{"formula": "hydroxylated β-Ga2O3(010), with 5.8 terminal OH and 5.8 bridging OH per nm²", "case": "O atom (in C2H6GaO3; bonded to O and C) of the adsorbed product of the step O-GaMe2* + O3 → O-GaMe(OOOMe)* (earlier: GaMe3 binds at O-H and loses Me as CH4), coverage 0.73 per nm²", "xc": "r2SCAN ΔSCF on r2SCAN+rVV10 geometries", "remark": "not checked against measurements; the product may have lower forms", "initial-state O 1s CLS vs O bonded to O in O3(g) [eV]": -0.98}
{"formula": "bare CoSi2(111), ending in a Si-Co-Si trilayer", "case": "O atom (bonded to C and Ti) of intact adsorbed Ti(OMe)4, coverage 0.91 per nm²", "xc": "r2SCAN ΔSCF on r2SCAN+rVV10 geometries", "remark": "not checked against measurements", "initial-state part of the O 1s shift (relative to O bonded to C and Ti in gaseous Ti(OMe)4, after adding the adsorbate-free surface's work function) [eV]": 2.20}